Simulation summary

PBEsol gives NbTa<sub>3</sub>TiC<sub>5</sub> [R3m, no. 160] an average DOS within approximately ±0.4 eV of the Fermi level of 0.312 states/eV per atom.
LDA predicts that Al<sub>Sn</sub> in SnSiGe<sub>2</sub> [P3m1, no. 156] (on 1 of 9 sublattice sites) has an average DOS within approximately ±0.4 eV of the Fermi level of 0.103 states/eV per atom.
revPBE predicts that TiPt2PdSi4 [Pm] has an average DOS within approximately ±0.4 eV of the Fermi level of 0.493 states/eV per atom.
PBE gives S<sub>Cl</sub> in TiOHCl [Pmm2, no. 25] (25% S doping) an average DOS within approximately ±0.4 eV of the Fermi level of 0.364 states/eV per atom, a spin polarisation near the Fermi level of 27.22 %, a total magnetic moment per cell of 5.232 Bohr magnetons and a maximum local spin moment of 1.179 Bohr magnetons.